VTiO$_{4}$ (space group Cmmm), 1/1 SL by DFT-PBE => computed band-gap energy 0.00 eV